{"formula": "Au4BaBi4", "sg": "P42/nmc", "xc": "r2SCAN+rVV10", "average net Bader charge per Ba atom [e]": 1.40, "average net Bader charge per Au atom [e]": -0.67, "average net Bader charge per Bi atom [e]": 0.32}
{"formula": "Au3Mg2Y", "sg": "P-3m1", "xc": "r²SCAN", "mean atoms-in-molecules (AIM) basin volume for Y [Å³]": 14.9, "mean atoms-in-molecules (AIM) basin volume for Mg [Å³]": 6.1, "mean atoms-in-molecules (AIM) basin volume for Au [Å³]": 30.4}
{"formula": "Bi2Pt7RhSb2", "sg": "I4/mmm", "xc": "r²SCAN", "occupation n_4d per Rh atom": 8.2, "centroid of the occupied Rh 4d PDOS (EF = 0) [eV]": -2.76, "occupation n_5d per Pt atom": 9.0, "centroid of the occupied Pt 5d PDOS (EF = 0) [eV]": -3.56, "occupation n_6s per Bi atom": 1.9, "centroid of the occupied Bi 6s PDOS (EF = 0) [eV]": -11.09}
{"formula": "BiCa2Pd6Sb", "sg": "C2/m", "xc": "r²SCAN", "mean atoms-in-molecules (AIM) basin volume for Ca [Å³]": 13.7, "mean atoms-in-molecules (AIM) basin volume for Pd [Å³]": 20.7, "mean atoms-in-molecules (AIM) basin volume for Bi [Å³]": 26.3, "mean atoms-in-molecules (AIM) basin volume for Sb [Å³]": 23.7}
{"formula": "CuFeGaTi", "sg": "F-43m", "xc": "r²SCAN", "reflectance dip wavelength [nm]": 620, "reflectance at the dip [%]": 44}
{"formula": "Al2Br7K", "sg": "P21/c", "xc": "r2SCAN+rVV10", "electron effective mass me* at 8° to [101] [mₑ]": 0.41, "electron mass parallel to the b-axis [mₑ]": 0.43, "electron effective mass me* at 13° to [10−1] [mₑ]": 0.47}
{"formula": "CuNi4Y", "sg": "P-6m2", "xc": "r²SCAN", "bare intraband plasma frequency ħω_p [eV]": 3.80, "lowest principal unscreened plasma frequency [eV]": 3.60, "energy of the lowest plasmon mode [eV]": 11.72, "plasmonic figure of merit −ε′/ε″ at 633 nm": 0.37, "fraction of incident sunlight absorbed by an opaque specimen [%]": 35, "daylight transmission at 10 nm thickness [%]": 23}
{"formula": "TiZn4Zr", "sg": "F-43m", "xc": "r²SCAN", "V/N [A^3/atom]": 16}
{"formula": "NiRu2Pt2", "sg": "I4/mmm", "xc": "r²SCAN", "average net Bader charge per Ni atom [e]": 0.42, "average net Bader charge per Ru atom [e]": 0.20, "average net Bader charge per Pt atom [e]": -0.41}
{"formula": "Mo3FePtN", "sg": "P213", "xc": "r²SCAN", "saturation magnetization [T]": 0.40, "P(EF) [%]": -21}
{"formula": "CaP2Pb2", "sg": "P63/mmc", "xc": "r2SCAN+rVV10 shifted to the HSE06 gap", "calculated onset energy in excess of the band gap Eg [eV]": 0.68, "direct-transition absorption onset at α = 10 × 10⁴ cm⁻¹ [eV]": 1.99, "direct-transition absorption coefficient α(589 nm) [per μm]": 14, "ideal PCE at 0.5 μm absorber thickness (direct transitions only) [%]": 10.6}
{"formula": "Ba2CuF2O2", "sg": "I4/mmm", "xc": "r²SCAN", "DOS effective mass md* of the conduction band [mₑ]": 2.4, "effective conduction band density of states (300 K) [per cm³]": 9.6e+19, "gap to the next-higher conduction band in the same spin channel [eV]": 3.93, "hole mass [mₑ]": 0.53, "density of states effective mass of holes [mₑ]": 2.6, "effective DOS Nv (T = 300 K) [per cm³]": 1.1e+20}
{"formula": "Ba6PtRhSr2", "sg": "Fm-3m", "xc": "r²SCAN", "mean atoms-in-molecules (AIM) basin volume for Ba [Å³]": 40.9, "mean atoms-in-molecules (AIM) basin volume for Sr [Å³]": 83.0, "mean atoms-in-molecules (AIM) basin volume for Rh [Å³]": 44.6, "mean atoms-in-molecules (AIM) basin volume for Pt [Å³]": 45.1}
{"formula": "Cl4CsInMn", "sg": "P21/m", "xc": "r2SCAN+U+rVV10", "distance to the convex hull [meV/atom]": 65, "ρ [g/cm3]": 3.46}
{"formula": "AlGaPt2Y", "sg": "I-4m2", "xc": "r²SCAN", "bare intraband plasma frequency ħω_p [eV]": 6.21, "lowest principal unscreened plasma frequency [eV]": 5.18, "energy of the lowest plasmon mode [eV]": 14.39, "plasmonic figure of merit −ε′/ε″ at 633 nm": 1.2, "fraction of incident sunlight absorbed by an opaque specimen [%]": 31, "daylight transmission at 10 nm thickness [%]": 46}
{"formula": "iron platinum (FePt)", "sg": "C2/m", "xc": "r²SCAN", "elastic constant C46 [GPa]": 21.0}
{"formula": "AgAuS4Y2", "sg": "P-6m2", "xc": "HSE", "calculated energy gap [eV]": 2.8}
{"formula": "Cl2F4Rb2Te", "sg": "I4/mmm", "xc": "r2SCAN+rVV10 shifted to the HSE06 gap", "direct-transition absorption onset at α = 1 × 10⁴ cm⁻¹ [eV]": 3.93, "calculated onset energy in excess of the band gap Eg [eV]": 0.00, "direct-transition absorption onset at α = 10 × 10⁴ cm⁻¹ [eV]": 3.96, "direct-transition absorption coefficient α(589 nm) [per μm]": 0.00, "ideal PCE at 0.5 μm absorber thickness (direct transitions only) [%]": 0.1}
{"formula": "NiGa2S4", "sg": "C2", "xc": "r²SCAN", "occupation n_3d per Ni atom": 8.4, "mean energy of the filled nickel 3d states measured from the valence band edge [eV]": -2.76, "occupation n_4s per Ga atom": 1.0, "mean energy of the filled gallium 4s states measured from the valence band edge [eV]": -8.05, "occupation n_4p per Ga atom": 1.7, "occupation n_3p per S atom": 4.6}
{"formula": "CaN4WZn2", "sg": "Pmn21", "xc": "r²SCAN", "elastic constant C44 [GPa]": 38.4, "elastic constant C55 [GPa]": 60.1, "elastic constant C66 [GPa]": 61.9}
{"formula": "NH4BeF3", "sg": "P21/c", "xc": "r2SCAN+rVV10", "electron band mass [mₑ]": 0.61}
{"formula": "Br8CdIn6", "sg": "R-3", "xc": "r2SCAN+rVV10", "enthalpy of formation [eV per atom]": -0.8}
{"formula": "CoMg3Sc4", "sg": "P4/mmm", "xc": "r²SCAN", "rigidity modulus [GPa]": 34.5, "E [GPa]": 86.2, "Poisson ratio": 0.25, "ρ [g/cm3]": 3.01, "bulk modulus [GPa]": 56.5, "universal anisotropy index (5G_V/GR + KV/KR − 6)": 1.7}
{"formula": "Ca9In4", "sg": "I4/m", "xc": "r²SCAN", "ρλ along the worst axis [×10⁻¹⁶ Ω m²]": 45.0, "spin polarization of the current [%]": 9}